When a free-standing 0.94 nm diameter [100] nanowire of RhSi [Pnma] (28 atoms per repeat, as Rh14Si14) is calculated with DFT (r2SCAN), the N_broken/N_bulk for bonds no longer than 2.89 Å in the ideal cut is 21 % and the fraction of undercoordinated atoms in the ideal bulk-cut structure is 64 %.